Calculated properties

| compound | space group | case | method | remark | ⁵⁵Mn isotropic hyperfine coupling constant [MHz] | dipolar part T of the ⁵⁵Mn hyperfine interaction (A∥ = a_iso + 2T) [MHz] |
|---|---|---|---|---|---|---|
| zinc-blende SiGe | F-43m | interstitial Mn, an ordered alloy, charge +2, spin 5/2, about Td symmetry, nucleus: Mn with 4 Si at 2.51 to 2.52 Å and 6 Ge at 2.83 Å, part of the defect and with the most spin | DD-PBE0 on HSE06 geometries | transition-metal guests' couplings missed their lab check; the orbital term is left out, and may be large | -77.8 | 0.00 |